First-principles data

Formula  Space group  System  Functional  Remark  Result
BaAl2S4  P4/nbm, tetragonal  -  r2SCAN meta-GGA  -  electron effective mass m* 0.63 m_0
chalcopyrite-type CuPN2  -  point defect W_Cu, sublattice concentration 1/8  optPBE-vdW  -  theoretical ε(lowest unoccupied) − ε(highest occupied) 0.000 eV
La3Ni2Si3  Cmcm  (001) surface, 7.6 Å film  r2SCAN meta-GGA  -  E_surf 1.33 J/m^2
PtNiO2  R-3m, rhombohedral  (11-20) face, 5.7 Å slab  HSE06 hybrid DFT  not the ground state  mean density of states in a window of roughly ±0.2 eV centred on EF 0.117 states/eV per atom; spin polarization near the Fermi level 98.62 %; max. atomic spin moment ms 1.521 Bohr magnetons
GaSi2GeC3N  Pm, monoclinic  -  DFT (PBEsol)  -  Vickers hardness HV from an empirical formula 23.35 GPa; isotropic aggregate VP 9.323 km s⁻¹; transverse acoustic velocity vT in polycrystalline form 5.717 km s⁻¹; ΘD (elastic) 847.2 K
K2OsO2Cl4  I4/mmm, tetragonal  (101) face, 10.8 Å slab  HISS  doubtful: the cells may differ in a second way, such as a distortion that only some of them made, so their differences needn't come from the stated change  theoretical bandgap 4.18 eV
TiS  P-6m2, hexagonal  point defect Sn_Ti, sublattice concentration 1/18  DFT (PBEsol)  -  mean density of states in a window of roughly ±0.4 eV centred on EF 0.361 states/eV per atom
Hf5PtZn4  P4/mmm, tetragonal  (101) face, 9.7 Å slab  DFT-LDA  -  WF 4.37 eV
VMoC  P3m1  (11-20) surface, 4.4 Å film  r2SCAN meta-GGA  -  WF 3.91 eV
MgLaGa2Al  I-4m2  (100) surface, 10.8 Å film  rev-vdW-DF2  -  WF 4.02 eV
TaMo2C  -  (11-20) surface slab, film thickness ~8 Å, plane indexed on the ordered lattice, V replacing the outermost Mo atoms  r2SCAN meta-GGA  -  net magnetization 0.27 Bohr magnetons per atom
Pb4SnS4Se  Imm2, orthorhombic  -  HSE06 hybrid DFT  -  ΔHf -0.53 eV atom⁻¹
Sc5Si2As  Fmmm, orthorhombic  point defect v_As^{0}, 32-atom simulation cell, with respect to the elemental phases  r2SCAN meta-GGA  -  defect formation energy 4.72 eV
Ni3Si  Pm-3m, cubic  -  HSE06 hybrid DFT  -  mean density of states in a window of roughly ±0.4 eV centred on EF 0.413 states/eV per atom
V4Mo5  C2/m, monoclinic  (110) face, 11.2 Å slab  r2SCAN meta-GGA  -  WF 4.02 eV
Ag3AuAl4S2Te6  P1  -  DFT (PBEsol)  -  calculated density 5.566 g/cm3; average nearest-neighbor distance 2.470 angstrom; a 7.202 angstrom; cell length b 7.338 angstrom; unit-cell edge length c 8.614 angstrom; average bond length from Ag to its 4 closest atoms 2.690 angstrom
SrMg2Ag2Sn2  R-3m  -  MACE-MPA-0 (machine-learned potential)  -  elastic constant C44 18.37 GPa; Poisson's ratio (Voigt–Reuss–Hill average) 0.297; isotropic aggregate VP 3.300 km s⁻¹; transverse acoustic velocity vT in polycrystalline form 1.772 km s⁻¹; ΘD (elastic) 202.0 K
CuAlSeS  Cc, monoclinic  -  MS0  -  ΔHf -0.78 eV atom⁻¹
Zr4C3P  R-3m, rhombohedral  (11-20) face, 8.4 Å slab  TASK  -  WF 3.04 eV
Hf2Nb2VC5  R-3m  -  HSE06 hybrid DFT  -  mean density of states in a window of roughly ±0.4 eV centred on EF 0.234 states/eV per atom
Hf5SSe9  Cm, monoclinic  -  PET-OMat-S+D3(BJ) (machine-learned potential)  -  bulk modulus 40 GPa
La3Al4Ge2  C2/m, monoclinic  point defect Sn_Ge, sublattice concentration 1/6  HSE06 hybrid DFT  -  mean density of states in a window of roughly ±0.4 eV centred on EF 0.296 states/eV per atom
Nb2WTiO8  Cmmm  (100) surface, 6.8 Å film  HSE06 hybrid DFT  -  mean density of states in a window of roughly ±0.2 eV centred on EF 0.238 states/eV per atom
akimotoite (MgSiO3)  R-3, rhombohedral  point defect Fe_Mg, sublattice concentration 1/8  r2SCAN meta-GGA  -  a 4.735 angstrom; unit-cell edge length c 13.62 angstrom; doped-site bond distance d_avg, averaged over the 6 nearest neighbours 2.119 angstrom; per-atom volume change ΔV/V0 0.607 %
Sr2Ag3AlSn4  P-4m2, tetragonal  point defect v_Sn^{0} (site 3 of 3), 30-atom simulation cell, with respect to the elemental phases  r2SCAN+rVV10+SOC  doubtful: it includes the strain energy of another functional's geometry  defect formation energy 1.75 eV
In5As3Sb2  C2/m, monoclinic  (001) face, 13.1 Å slab  HSE06 hybrid DFT  -  WF 4.46 eV
Rh3Pd  P4/mmm, tetragonal  (110) face, 7.6 Å slab  HISS  -  theoretical bandgap 0.00 eV
Cd5S4Se  I-4, tetragonal  (100) face, 18.6 Å slab  HSE06 hybrid DFT  -  E_surf 0.74 J/m^2
NbMoAs4  P2/m  -  HSE03  -  theoretical bandgap 0.00 eV
Sc6As3SeS2  C2/m, monoclinic  -  HSE06 hybrid DFT  -  mean density of states in a window of roughly ±0.4 eV centred on EF 0.315 states/eV per atom
Cd6TeS4Se  Cm, monoclinic  -  Stillinger-Weber (force field)  -  transverse acoustic velocity vT in polycrystalline form 2.558 km s⁻¹; ΘD (elastic) 282.8 K
CaMgB8  Pmn21  -  MACE-MPA-0 (machine-learned potential)  -  polycrystalline shear modulus in the Voigt-Reuss-Hill approximation 94.79 GPa; VRH-averaged elastic modulus E 238.5 GPa; highest Γ-point phonon frequency of the simulation cell 983.5 cm⁻¹; excess enthalpy over a mechanical mixture of Pnma MgB4 and Pnma CaB4 16.64 meV atom⁻¹; Poisson's ratio (Voigt–Reuss–Hill average) 0.258; isotropic aggregate VP 10.42 km s⁻¹